Simulation summary

HSE06 gives interstitial O near the interface of SiO2 on Si(001) (model 2) (5.7 Å into the amorphous SiO2 from interface 2, bonded to 1 O + 1 Si at charge 0, bonded to 2 Si at charge -2) (remark: one site in one model; a metastable level; this method missed its lab check) a Fermi energy relative to the Si VBM at which charge states 0 and -1 are equally stable of 0.99 eV, an E_CBM(Si) − ε(0/-1) of 0.14 eV, a 0/-1 trap level above the valence band edge of amorphous SiO2 of 4.72 eV, a thermodynamic transition level (0/-1), energy below the conduction band minimum of amorphous SiO2 of 2.76 eV, a Fermi energy relative to the Si VBM at which charge states -1 and -2 are equally stable of 0.39 eV and an E_CBM(Si) − ε(-1/-2) of 0.74 eV. r²SCAN gives an N vacancy near the interface of Si3N4 on Si(111) (1.2 Å into the amorphous Si3N4 from interface 1, at a site bonded to 3 Si) (remark: one site in one model; one charge is only metastable; the same calculation in HSE06 missed its lab check) a Fermi energy relative to the Si VBM at which charge states 0 and -1 are equally stable of -0.08 eV. HSE06 predicts that oxygen vacancy near the HfSiO4/Si(001) interface (located 0.4 Å into the amorphous HfSiO4 film from interface 1, the upper (001) silicon surface) (remark: one site in one model; one charge is only metastable; a lower structure may be missing; this method missed its lab check) has a Fermi energy relative to the Si VBM at which charge states +2 and +1 are equally stable of -0.03 eV and a Fermi energy relative to the Si VBM at which charge states +2 and 0 are equally stable of -0.04 eV. HSE06 predicts that a missing oxygen atom with 2 added hydrogen atoms near the Si(001)/HfO2 interface (located 6.5 Å into the amorphous HfO2 film from interface 1, the upper (001) silicon surface) (remark: one site in one model; one charge is only metastable; the passivant doesn't stay bonded at the defect; an unsure charge correction; its depth differs with its charge; this method missed its lab check) has a Fermi energy relative to the Si VBM at which charge states +4 and +2 are equally stable of -0.43 eV and a Fermi energy relative to the Si VBM at which charge states +3 and +2 are equally stable of -1.48 eV.